PET-OMAD-S (machine-learned potential) predicts that InB3Sb4 (No. 25) has a formation energy of 0.40 eV per atom.